According to DFT (r2SCAN), tetragonal La-Ir-Sn compound La5Ir4Sn10 (100) (space group P4/mbm) (top layer half a layer of Sn, then La) has a vacuum work function of 3.8 eV.